DFT results

compound & case & theory & remark & result \\
\hline
a-SiO$_{2}$ surface with OH coverage of 4.1 nm⁻² & etch step (*O)2SiF2 + CH2F2(g) → (*O)SiF3 + *OCH2F (CH2F2 breaking the Si-O back bond; once the site has reacted with 1 HF), at the Si that starts bonded to F at 1.57, F at 1.58, O at 1.60 and O at 1.61 Å, whose 1.61 Å bond breaks, 1.45 nm² cell & r²SCAN+rVV10 & not checked against measurements; one patch of a glass that a learned potential made; one site of one small amorphous model; the surface is metastable, as it has a lower form & adsorption energy before reaction (negative if bound) -0.48 eV; reaction energy (from the separated reactants to the product) -0.46 eV; reaction energy (from the separated reactants to the product, at the best site found) -0.57 eV \\
Si(111), with one H on each top Si atom & etch step (*Si)GeHCl2 + HF(g) → *SiH + GeHCl2F(g) (HF breaking the last Ge-Si back bond), 1.15 nm² cell & HSE06-D3(BJ)//r²SCAN+rVV10 with a ωB97M-V cluster correction & not checked against measurements & adsorption energy before reaction (negative if bound) -0.24 eV; reaction energy (from the separated reactants to the separated products) 0.15 eV; reaction energy (from the separated reactants to the adsorbed products, before desorption) -0.16 eV; desorption energy of the gaseous product 0.30 eV \\